First-principles data

At the r2SCAN+D3(BJ) level, AlCu$_{2}$Ti [Fm$\bar{3}$m] shows a DOS within ~0.2 eV of E$_{F}$ of 0.385 states/eV per atom and an average band velocity magnitude at E$_{F}$ of 5.471 10⁵ m/s.